{"formula": "triclinic BaBi3Fe3TiO12", "sg": "P1", "xc": "r²SCAN", "bulk modulus [GPa]": 79}
{"formula": "tetragonal Ba5Bi2O2", "sg": "P4/mmm", "xc": "r2SCAN+rVV10", "bulk modulus [GPa]": 40}
{"formula": "NiRh2", "sg": "Immm", "xc": "r²SCAN", "bulk modulus [GPa]": 236}
{"formula": "KPtIn3", "sg": "Pnma", "xc": "r2SCAN+rVV10", "bulk modulus [GPa]": 49}
{"formula": "CsCl-type LiAg", "xc": "r²SCAN", "bulk modulus [GPa]": 47}
{"formula": "TiMn2Al5", "sg": "I4/mmm", "xc": "r²SCAN", "bulk modulus [GPa]": 112}
{"formula": "monoclinic Ag8Hg4CoGe3O16", "sg": "C2", "xc": "r²SCAN", "bulk modulus [GPa]": 70}
{"formula": "tetragonal Sc4TiN5", "sg": "I4/m", "xc": "r²SCAN", "bulk modulus [GPa]": 229}
{"formula": "monoclinic PrAsO3", "sg": "P2_1/m", "xc": "r2SCAN+rVV10", "bulk modulus [GPa]": 119}
{"formula": "rhombohedral YInS2", "sg": "R-3m", "xc": "r2SCAN+rVV10", "bulk modulus [GPa]": 49}
{"formula": "orthorhombic TlTe2", "sg": "Cmcm", "xc": "r2SCAN+rVV10", "bulk modulus [GPa]": 29}
{"formula": "monoclinic K2Cu2HfSe4", "sg": "C2/m", "xc": "r²SCAN", "bulk modulus [GPa]": 43}
{"formula": "monoclinic Pt15AgB16", "sg": "Cm", "xc": "DFT-LDA", "bulk modulus [GPa]": 226}
{"formula": "monoclinic MgHg2Cd2Te5", "sg": "C2", "xc": "r²SCAN", "bulk modulus [GPa]": 39}
{"formula": "tetragonal Cu27Se20", "sg": "P-4", "xc": "r2SCAN+rVV10", "bulk modulus [GPa]": 81}
{"formula": "hexagonal ReMnIr6", "sg": "P-6m2", "xc": "r²SCAN", "bulk modulus [GPa]": 340}